Simulation summary

r2SCAN run on NbVRu (P4/nmm) finished: average interband dielectric loss factor ε″ over the 800–2500 nm band = 51
r2SCAN run on ScIr2Ga (P4/mmm) finished: average interband dielectric loss factor ε″ over the 800–2500 nm band = 42
r2SCAN run on V2Ru3 (No. 139) finished: average interband dielectric loss factor ε″ over the 800–2500 nm band = 66
r2SCAN run on Cr2NiRh (No. 123) finished: average interband dielectric loss factor ε″ over the 800–2500 nm band = 48
r2SCAN run on Zr4AlC2 (No. 63) finished: average interband dielectric loss factor ε″ over the 800–2500 nm band = 24
r2SCAN run on Nb3SiB (No. 63) finished: average interband dielectric loss factor ε″ over the 800–2500 nm band = 40
r2SCAN run on TiPd14Sn (P4/mmm) finished: average interband dielectric loss factor ε″ over the 800–2500 nm band = 56
r2SCAN run on Ti2N2F (No. 139) finished: average interband dielectric loss factor ε″ over the 800–2500 nm band = 3.9